{"formula": "anatase-type TiO2 doped with 2 Ti-site Ga and 2 O-site Cl per 8 formula units", "case": "lowest arrangement found, stress-free, space group P21, the ideal anatase cell's axes a ≤ b", "xc": "LDA", "remark": "the same calculation in PBEsol on the r2SCAN+rVV10 structure missed its lab check; the anatase cell is probably only metastable", "optical dielectric constant along the a axis": 5.81, "clamped-ion permittivity along the b axis": 5.81, "clamped-ion dielectric constant in the c direction": 5.17}
{"formula": "TiO2:Y (rutile, 2 Y_Ti + 1 V_O in 8 f.u.)", "case": "lowest arrangement found, (101) film clamped to the lattice of IrO2, space group P1, the ideal rutile cell's axes", "xc": "PBEsol on r2SCAN+rVV10 geometries", "remark": "this method missed its lab check; the rutile cell is partly reconstructed", "optical dielectric constant along the a axis": 5.70, "clamped-ion permittivity along the b axis": 5.61, "clamped-ion dielectric constant in the c direction": 6.04}
{"formula": "anatase TiO2 with 2 Al for Ti and 1 O vacancy in 8 formula units", "case": "lowest arrangement found, (101) film at -2% biaxial strain, space group P1, the ideal anatase cell's axes", "xc": "LDA", "remark": "the same calculation in PBEsol on the r2SCAN+rVV10 structure missed its lab check; the anatase cell is partly reconstructed; functionals give different space groups; for one orientation of the dopants", "optical dielectric constant along the a axis": 5.57, "clamped-ion permittivity along the b axis": 5.70, "clamped-ion dielectric constant in the c direction": 5.73}
{"formula": "perovskite phase of CaHfO3", "case": "(111) film at 0% biaxial strain, space group P21/c, pseudocubic axes a ≤ b ≤ c", "xc": "PBEsol", "remark": "the same calculation in PBEsol on the r2SCAN+rVV10 structure missed its lab check", "optical dielectric constant along the a axis": 4.38, "clamped-ion permittivity along the b axis": 4.46, "clamped-ion dielectric constant in the c direction": 4.46}
{"formula": "perovskite SrTiO3", "case": "(001) film at -1% biaxial strain, space group I4cm, pseudocubic axes a ≤ b", "xc": "LDA", "remark": "the same calculation in PBEsol on the r2SCAN+rVV10 structure missed its lab check", "optical dielectric constant along the a axis": 6.33, "clamped-ion permittivity along the b axis": 6.34, "clamped-ion dielectric constant in the c direction": 6.29}
{"formula": "rutile-structured TiO2 with Ti-site co-substitution of 4 In and 4 Sb per 8-f.u. supercell", "case": "lowest arrangement found, stress-free, space group P-421m, the ideal rutile cell's axes a ≤ b", "xc": "PBEsol on r2SCAN+rVV10 geometries", "remark": "this method missed its lab check", "optical dielectric constant along the a axis": 4.66, "clamped-ion permittivity along the b axis": 4.66, "clamped-ion dielectric constant in the c direction": 4.91}
{"formula": "anatase TiO2 with 2 Zr for Ti in 8 formula units", "case": "one quasi-random cell, stress-free, space group P-1, the ideal anatase cell's axes a ≤ b", "xc": "LDA", "remark": "the same calculation in PBEsol on the r2SCAN+rVV10 structure missed its lab check", "optical dielectric constant along the a axis": 6.29, "clamped-ion permittivity along the b axis": 6.18, "clamped-ion dielectric constant in the c direction": 5.65}
{"formula": "perovskite phase of BaSnO3", "case": "(110) film at 0% biaxial strain, space group Pm-3m, pseudocubic axes a ≤ b", "xc": "PBEsol on r2SCAN+rVV10 geometries", "remark": "this method missed its lab check", "optical dielectric constant along the a axis": 4.95, "clamped-ion permittivity along the b axis": 4.95, "clamped-ion dielectric constant in the c direction": 4.95}
{"formula": "a (100) superlattice of rutile TiO2 and ZrO2", "case": "1 and 3 cation planes in turn, stress-free, space group P2, the ideal rutile cell's axes", "xc": "PBEsol", "remark": "the same calculation in PBEsol on the r2SCAN+rVV10 structure missed its lab check", "optical dielectric constant along the a axis": 5.30, "clamped-ion permittivity along the b axis": 5.32, "clamped-ion dielectric constant in the c direction": 5.69}
{"formula": "anatase TiO2 with 2 Bi for Ti and 1 O vacancy in 16 formula units", "case": "lowest arrangement found, stress-free, space group P-1, the ideal anatase cell's axes a ≤ b", "xc": "PBEsol", "remark": "the same calculation in PBEsol on the r2SCAN+rVV10 structure missed its lab check; the anatase cell is partly reconstructed", "optical dielectric constant along the a axis": 6.33, "clamped-ion permittivity along the b axis": 6.57, "clamped-ion dielectric constant in the c direction": 6.08}
{"formula": "MgO in the rock-salt structure", "case": "(111) film clamped to the lattice of NbN, space group R-3m, pseudocubic axes a ≤ b ≤ c", "xc": "r2SCAN+rVV10", "remark": "not checked against measurements; from finite fields, so perhaps 2-3% low", "optical dielectric constant along the a axis": 3.00, "clamped-ion permittivity along the b axis": 3.00, "clamped-ion dielectric constant in the c direction": 3.00}
{"formula": "rutile TiO2 codoped with 2 La_Ti and 2 Cl_O per 8 f.u.", "case": "lowest arrangement found, stress-free, space group P1, the ideal rutile cell's axes a ≤ b", "xc": "PBEsol on r2SCAN+rVV10 geometries", "remark": "this method missed its lab check; the rutile cell is probably only metastable; the rutile cell is partly reconstructed", "optical dielectric constant along the a axis": 5.17, "clamped-ion permittivity along the b axis": 5.17, "clamped-ion dielectric constant in the c direction": 5.61}